Computed values

Compound; Case; Functional; Remark; Result
aqueous [CoF2(OH)(H2O)3]; octahedral, singlet; B3LYP-D4/C-PCM with no outer waters; a closed shell was kept, though an open one is lower; "length of the O–H bond to the most positive H atom 0.975 Å; ZPE correction 248.2 kJ mol⁻¹; CN of Co 6"
[Ru(C4H4O5)(H2O)4]⁺ in aqueous solution; "octahedral, doublet, ligand bound by 1 alcohol O and 1 carboxyl O, protonated at carboxyl O; ligand, in any protonation state: L-malate"; B3LYP-D4/C-PCM with no outer waters; -; "length of the O–H bond to the most positive H atom 0.973 Å; ZPE correction 500.7 kJ mol⁻¹; CN of Ru 6"
Si(C6H4O2)(OH)3⁻ (aq); "trigonal bipyramidal, singlet, ligand bound by 2 phenolic O; ligand, in any protonation state: catecholate"; B3LYP-D4/C-PCM with no outer waters; -; "length of the O–H bond to the most positive H atom 0.968 Å; ZPE correction 346.0 kJ mol⁻¹; CN of Si 5"
aqueous [Y(NH3)(H2O)7]³⁺; square antiprismatic, singlet; B3LYP-D4/C-PCM with no outer waters; -; "length of the O–H bond to the most positive H atom 0.971 Å; ZPE correction 540.9 kJ mol⁻¹; CN of Y 8"
[Zr(C2H6O7P2)(H2O)6]²⁺(aq); "square antiprismatic, singlet, ligand bound by 2 phosphoryl O, protonated at alcohol O and phosphoryl O ×2; ligand, in any protonation state: 1-hydroxyethane-1,1-diphosphonate"; B3LYP-D4/C-PCM with no outer waters; -; "length of the O–H bond to the most positive H atom 0.972 Å; ZPE correction 684.3 kJ mol⁻¹; CN of Zr 8"
[SiO(H2SiO4)(H3SiO4)(OH)]²⁻(aq); "tetrahedral, singlet, ligand bound by 2 O, protonated at O ×5; ligand, in any protonation state: silicate"; B3LYP-D4/C-PCM with no outer waters; -; "length of the O–H bond to the most positive H atom 0.969 Å; ZPE correction 270.7 kJ mol⁻¹; CN of Si 4"
[Ga(C4H4O4)(H2O)5]⁺ in aqueous solution; "octahedral, singlet, ligand bound by 1 carboxyl O; ligand, in any protonation state: succinate"; B3LYP-D4/C-PCM with no outer waters; -; "length of the O–H bond to the most positive H atom 0.974 Å; ZPE correction 552.5 kJ mol⁻¹; CN of Ga 6"
[CrF(H2O)5]²⁺(aq); S = 3/2 state in an octahedral environment; B3LYP-D4/C-PCM with no outer waters; -; "length of the O–H bond to the most positive H atom 0.974 Å; ZPE correction 336.7 kJ mol⁻¹; CN of Cr 6"